Simulation summary

Task: estimate the LDA result for the (100) surface plane of monoclinic W$_{3}$Al$_{8}$ intermetallic (space group C2/m) (4.5 Å film).
Answer: calculated E$_{gap}$ 0.0 eV

Task: estimate the GLLB-SC result for Mg2Hg2Te3Se (space group Pm).
Answer: calculated E$_{gap}$ 1.2 eV

Task: estimate the rev-vdW-DF2 result for the (001) surface plane of monoclinic Nb$_{2}$WMo$_{8}$ intermetallic (space group C2/m) (20.4 Å film).
Answer: calculated E$_{gap}$ 0.0 eV

Q: What does HISS give for the (100) surface plane of monoclinic RuNi$_{4}$Al$_{5}$ intermetallic (space group C2/m) (17.8 Å film)?
A: The calculated E$_{gap}$ is 0.0 eV.

Q: What does HSEsol give for the (010) surface plane of monoclinic Cs$_{4}$IrO$_{4}$ (cesium iridium oxide) (space group C2/m) (13.3 Å film)?
A: The calculated E$_{gap}$ is 1.8 eV.

Q: What does r2SCAN+D4 give for a free-standing 2D crystal of monoclinic InSb$_{5}$Te$_{9}$ (space group Cm) (2 layers)?
A: The calculated E$_{gap}$ is 0.4 eV.

Task: estimate the HISS result for tetragonal K$_{2}$CdGeSe$_{4}$(100) (space group I$\bar{4}$2m) (11.9 Å film).
Answer: calculated E$_{gap}$ 3.3 eV

Task: estimate the HSE06 result for Cd3S2Te (space group P3m1).
Answer: calculated E$_{gap}$ 0.8 eV

Q: What does r2SCAN+D4+SOC give for a free-standing 2D crystal of monoclinic In$_{2}$Sb$_{2}$Se$_{3}$Te$_{3}$ (space group C2/m) (1 layer)?
A: The calculated E$_{gap}$ is 0.0 eV.

Task: estimate the PBEsol result for the (101) surface plane of tetragonal Ta$_{4}$MnSi (tantalum manganese silicide) (space group P4/mcc) (5.8 Å film).
Answer: calculated E$_{gap}$ 0.0 eV

Task: estimate the GW (G0W0@HSE06) result for monoclinic Al$_{3}$GaSi$_{2}$O$_{10}$ (space group Cm).
Answer: calculated E$_{gap}$ 8.0 eV

Task: estimate the HSE06 result for a film, in (11$\bar{2}$0) orientation, of KCuTe (potassium copper telluride) (about 11 Å thick (on the ordered crystal's own axes)).
Answer: calculated E$_{gap}$ 2.2 eV

Q: What does r2SCAN give for orthorhombic MnGaB (manganese gallium boride) (space group Cmmm)?
A: The calculated E$_{gap}$ is 0.0 eV.

Q: What does HSEsol give for the (110) surface plane of monoclinic Mg$_{2}$Cr$_{2}$O$_{7}$ (magnesium chromium oxide) (space group C2/m) (14.8 Å film) (remark: doubtful: the cells may be in different spin or electronic states, so their differences needn't come from the stated change)?
A: The calculated E$_{gap}$ is 1.6 eV.

Task: estimate the HSE12s result for orthorhombic ScTiIr intermetallic (space group Pnma).
Answer: calculated E$_{gap}$ 0.0 eV

Q: What does HSE06 give for triclinic Sc$_{4}$SiGe$_{3}$O$_{14}$ (space group P1)?
A: The calculated E$_{gap}$ is 6.3 eV.

Q: What does BLYP+D3 give for the (100) surface of Al5P4Sb (space group I-4) (8.8 Å film)?
A: The calculated E$_{gap}$ is 0.4 eV.

Task: estimate the HISS result for hexagonal IrAl$_{2}$ intermetallic (space group P$\bar{6}$2m).
Answer: calculated E$_{gap}$ 0.0 eV

Task: estimate the HSE06 result for hexagonal UPdGa intermetallic (space group P$\bar{6}$2m).
Answer: calculated E$_{gap}$ 0.0 eV

Task: estimate the HISS result for the (001) surface plane of tetragonal VCu$_{2}$ intermetallic (space group I4/mmm) (11.3 Å film).
Answer: calculated E$_{gap}$ 0.0 eV

Q: What does r2SCAN give for monoclinic Pd$_{2}$Pt$_{2}$Ni$_{4}$Si$_{3}$Ge (space group Pm)?
A: The calculated E$_{gap}$ is 0.0 eV.

Task: estimate the LC-ωPBE result for cubic Na$_{4}$Cd$_{4}$AsP$_{3}$ (space group P$\bar{4}$3m).
Answer: calculated E$_{gap}$ 5.2 eV

Task: estimate the r2SCAN result for NbPd6Sb (space group P4/mmm).
Answer: calculated E$_{gap}$ 0.0 eV

Task: estimate the HISS result for a film, in (10$\bar{1}$0) orientation, of Ca$_{3}$Mg$_{3}$In$_{2}$Ga intermetallic (about 14 Å thick (on the ordered crystal's own axes), with Sr for the outermost Ca).
Answer: calculated E$_{gap}$ 0.0 eV

Q: What does HSE06 give for a film, in (110) orientation, of Ti$_{3}$V intermetallic (about 11 Å thick, with Ta for the outermost Ti)?
A: The calculated E$_{gap}$ is 0.0 eV.

Q: What does HSEsol give for a film, in (11$\bar{2}$0) orientation, of FrLuSe$_{2}$ (francium lutetium selenide) (about 8 Å thick (on the ordered crystal's own axes))?
A: The calculated E$_{gap}$ is 2.8 eV.

Task: estimate the PBEsol result for the (001) surface plane of orthorhombic LaSn intermetallic (space group Cmcm) (8.8 Å film).
Answer: calculated E$_{gap}$ 0.0 eV

Q: What does optPBE-vdW give for cubic Cs$_{2}$KIrF$_{6}$ (cesium potassium iridium fluoride) (space group Fm$\bar{3}$m)?
A: The calculated E$_{gap}$ is 2.5 eV.

Q: What does HSE06 give for a film, in (001) orientation, of HfIn$_{2}$ intermetallic (about 13 Å thick, with Al for the outermost In)?
A: The calculated E$_{gap}$ is 0.0 eV.

Task: estimate the PBEsol result for the (001) surface plane of tetragonal Ni$_{8}$Al intermetallic (space group I4/mmm) (3.5 Å film).
Answer: calculated E$_{gap}$ 0.0 eV

Q: What does r2SCAN give for rhombohedral Lu$_{4}$Sn$_{3}$GeO$_{14}$ (space group R$\bar{3}$m)?
A: The calculated E$_{gap}$ is 3.5 eV.

Q: What does PBEsol+DMFT give for Mg3Y2Co2 (space group P2/m)?
A: The calculated E$_{gap}$ is 0.0 eV.